Simulation summary

We ran transition-state theory on HSE06-D3(BJ)//r2SCAN+rVV10 on tricarbonyl(trimethylenemethane)ruthenium adsorbed on a full inhibitor layer of (dimethylamino)trimethylsilane (bound by SiMe3(NMe2) + H* → SiC3H9* + C2H7N; 2.8 per nm²) on amorphous SiO2 with 4.1 OH per nm² (1.45 nm² cell) (remark: not checked against measurements; one patch of a glass that a learned potential made; the slab has a lower form; with estimated vibrations) and found that its log10 k_des (k_des in s⁻¹) for desorption of the intact molecule at 150 °C is 12.1.